Q: What does DD-r2SCAN give for Al on Si's site next to interstitial H in 3C-SiC [F-43m] (in its lowest form at each charge) (remark: not checked against measurements)?
A: The relaxation volume ΔV_rel of the 0 charge state is 6.0 Å³, the lowest (most negative or least positive) strain derivative of the formation energy among defect orientations, (001) biaxial tension, q = 0 is -136 meV/%, the maximum dE_f/dε over defect orientations for biaxial tensile strain in the (001) plane, charge state 0 is -82 meV/%, the strain derivative of the defect formation energy for uniaxial stress along [110] (tensile strain positive), charge state 0, minimum over defect orientations is -93 meV/% and the rate of change of the formation energy with uniaxial-stress tensile strain along [110], q = 0, highest value over orientations is -21 meV/%.